[MACE-MPA-0 (machine-learned potential)] Ir2Cu3 (space group R-3m, rhombohedral): shear modulus (VRH average) = 87.85 GPa, modulus of elasticity (Hill average) = 230.6 GPa, elastic modulus C11 = 386.6 GPa, elastic modulus C12 = 161.7 GPa, elastic modulus C13 = 118.0 GPa, elastic modulus C33 = 302.1 GPa
[DFT (r2SCAN)] MgCoCuO3 (space group Pmn2_1, orthorhombic) (remark: doubtful: the cell and its end members may not have kept one structure): alloy formation enthalpy from the Pmmn parent compounds MgCu2O3 and MgCo2O3 = 15.85 meV atom⁻¹
[HSE06@PBE] ordered Ga0.5Al0.5N(010) slab (space group Cm, monoclinic), 4.7-Å-thick slab: calculated E_gap = 2.8 eV
[DFT (r2SCAN)] Ni5S8 (space group C2/m, monoclinic): average DOS within approximately ±0.4 eV of the Fermi level = 0.579 states/eV per atom
[HSE12s] VSn2, thin (0001)-oriented layer, roughly 7 angstroms thick: net magnetic moment μ = 1.0 μB per atom
[hybrid DFT (HSE06)] Y2Pd6B(0001) slab (space group R-3m, rhombohedral), 9.3-Å-thick slab: calculated E_gap = 0.0 eV
[hybrid DFT (HSE06)] In5N2PAs2 (space group Imm2), neutral N vacancy, 30-atom cell: average DOS within approximately ±0.4 eV of the Fermi level = 0.117 states/eV per atom
[DFT (r2SCAN)] Sr2Zn4AlGe3 (space group P-4m2, tetragonal), neutral Al antisite on the Zn site (site 1 of 3), 30-atom simulation cell, with respect to the elemental phases: formation enthalpy = 0.0 eV